Calculated properties

trigonal Zr(SO4)2 in P-3m1, No. 164
functional: hybrid DFT (HSE06)
computed electronic band gap: 5.55 eV

rhombohedral Cs4Pb9 in R32, No. 155
functional: DFT (r2SCAN)
formation enthalpy: -0.30 eV per atom

monoclinic AlICl2 in C2/m, No. 12
functional: r2SCAN+D4
ρ_calc: 2.70 g/cm^3
formation energy ΔEcp relative to the most competing phases: 50 meV per atom

BeGaReO6 in P21
functional: r2SCAN+rVV10
mean atomic volume: 12.9 Å^3/atom